Computed values

Calculations on an In atom (bonded to 5 O; 3.55 Å from the defect) at interstitial H (charge -1; as a hydroxyl; nearest metals Zn at 2.3 Å, Ga at 2.3 Å, In at 2.6 Å, Ga at 2.7 Å and Ga at 3.2 Å) in a-InGaZnO4 with HSE06 on r2SCAN geometries (remark: such values missed their lab check, which had only other elements; a learned potential made the glass; it may ionize in a larger cell; metals trap two of the electrons, and in HSE06 such forms are almost never as stable as charge +1; includes a lasting rearrangement of the glass) yield a ¹¹⁵In quadrupole coupling C_Q (eQV_zz/h) of 267 MHz.